Computed values

- h-magnesium oxide: r²SCAN share of the positive part of the expansion at 300 K that modes with a negative Grüneisen parameter cancel, by r2SCAN 2 %, mean linear thermal expansion at 300 K in the full quasi-harmonic approximation by r2SCAN 8.6 10⁻⁶/K [experimental value: MgO (Fm-3m): linear thermal expansion coefficient = 13.5 10⁻⁶/K (mean value)]
- Y2RuB6 [Pbam]: r²SCAN share of the positive part of the expansion at 300 K that modes with a negative Grüneisen parameter cancel, by r2SCAN 0.00 %, mean linear thermal expansion at 300 K in the full quasi-harmonic approximation by r2SCAN 6.2 10⁻⁶/K, thermal pressure coefficient from 300 to 1000 K by r2SCAN 4.63 MPa/K
- lithium azide [C2/m]: r²SCAN share of the positive part of the expansion at 300 K that modes with a negative Grüneisen parameter cancel, by r2SCAN 0.00 %, product of Young's modulus and the square of r2SCAN's mean linear expansion at 300 K 101.4 J/(m³ K²)
- ZrTaSiBO8 [I-4m2]: r²SCAN share of the positive part of the expansion at 300 K that modes with a negative Grüneisen parameter cancel, by r2SCAN 11 %, mean linear thermal expansion at 300 K in the full quasi-harmonic approximation by r2SCAN 3.4 10⁻⁶/K
- ordered Na0.25Li2.75P [Pm-3m]: r2SCAN+rVV10 share of the positive part of the expansion at 300 K that modes with a negative Grüneisen parameter cancel, by r2SCAN 0.00 %, product of Young's modulus and the square of r2SCAN's mean linear expansion at 300 K with dispersion forces 140.3 J/(m³ K²)
- ScSbO4 [Pnc2]: r²SCAN share of the positive part of the expansion at 300 K that modes with a negative Grüneisen parameter cancel, by r2SCAN 5 %, mean linear thermal expansion at 300 K in the full quasi-harmonic approximation by r2SCAN 4.3 10⁻⁶/K
- yttrium cobalt carbide YCoC [Pmmm]: r²SCAN share of the positive part of the expansion at 300 K that modes with a negative Grüneisen parameter cancel, by r2SCAN 6 %, mean linear thermal expansion at 300 K in the full quasi-harmonic approximation by r2SCAN 6.0 10⁻⁶/K
- Cu3Ag [P4/nmm]: r²SCAN share of the positive part of the expansion at 300 K that modes with a negative Grüneisen parameter cancel, by r2SCAN 0.00 %, mean linear thermal expansion at 300 K in the full quasi-harmonic approximation by r2SCAN 19.5 10⁻⁶/K, product of Young's modulus and the square of r2SCAN's mean linear expansion at 300 K 27.8 J/(m³ K²)
- zinc oxide [P63mc]: r²SCAN share of the positive part of the expansion at 300 K that modes with a negative Grüneisen parameter cancel, by r2SCAN 33 %, mean linear thermal expansion at 300 K in the full quasi-harmonic approximation by r2SCAN 3.9 10⁻⁶/K [experimental value: ZnO (hexagonal, P63mc): linear thermal expansion coefficient = 4 10⁻⁶/K (single crystal, whisker)]
- osmium iridium silicide Os11IrSi12 [P4/mmm]: r²SCAN share of the positive part of the expansion at 300 K that modes with a negative Grüneisen parameter cancel, by r2SCAN 0.00 %, mean linear thermal expansion at 300 K in the full quasi-harmonic approximation by r2SCAN 7.8 10⁻⁶/K
- calcium tungsten nitride CaWN2 [P21/m]: r²SCAN share of the positive part of the expansion at 300 K that modes with a negative Grüneisen parameter cancel, by r2SCAN 0.00 %, mean linear thermal expansion at 300 K in the full quasi-harmonic approximation by r2SCAN 7.5 10⁻⁶/K
- TmB2C [R-3m]: r²SCAN share of the positive part of the expansion at 300 K that modes with a negative Grüneisen parameter cancel, by r2SCAN 0.00 %, mean linear thermal expansion at 300 K in the full quasi-harmonic approximation by r2SCAN 7.3 10⁻⁶/K
- CdAl2S4 [Imma]: r²SCAN share of the positive part of the expansion at 300 K that modes with a negative Grüneisen parameter cancel, by r2SCAN 15 %
- Co [Fm-3m]: r²SCAN share of the positive part of the expansion at 300 K that modes with a negative Grüneisen parameter cancel, by r2SCAN 0.00 %, mean linear thermal expansion at 300 K in the full quasi-harmonic approximation by r2SCAN 8.9 10⁻⁶/K, mismatch between 21 × 10⁻⁶/K and the mean linear thermal expansion at 300 K by r2SCAN 12.5 10⁻⁶/K [experimental value: linear thermal expansion coefficient = 12.3 10⁻⁶/K (β (fcc), polycrystal, 293 K, β-phase retained at room temperature)]
- calcium ruthenium oxide CaRu2O6 [P-31m]: r²SCAN share of the positive part of the expansion at 300 K that modes with a negative Grüneisen parameter cancel, by r2SCAN 6 %, mean linear thermal expansion at 300 K in the full quasi-harmonic approximation by r2SCAN 6.7 10⁻⁶/K
- Sc3Ni2Os4 intermetallic [C2/m]: r²SCAN share of the positive part of the expansion at 300 K that modes with a negative Grüneisen parameter cancel, by r2SCAN 0.00 %, mean linear thermal expansion at 300 K in the full quasi-harmonic approximation by r2SCAN 7.6 10⁻⁶/K, mismatch between 8 × 10⁻⁶/K and the mean linear thermal expansion from 300 to 1000 K by r2SCAN 0.2 10⁻⁶/K